Compound; System; Functional; Remark; E_a (relative to the adsorbed state) [eV]
α-cristobalite SiO2(101) with single silanols (one OH per surface Si) at 4.9 per nm²; "reaction O-La(iPrCp)2* + O3 → O-La(iPrCp)(iPrCpO3)* (oxidant's insertion; following O-H* + La(iPrCp)3 → O-La(iPrCp)2* + iPrCpH; the grafted La is bonded to two O and two OH of the surface), A = 1.63 nm² per surface cell"; RPBE//r2SCAN+rVV10; "not checked against measurements; a barrierless path may exist; a higher saddle may lie on the way; an electron probably moves on adsorption; one determinant describes ozone poorly; the reference surface relaxed to a lower form; the surface has already gained unpaired spins"; 0.91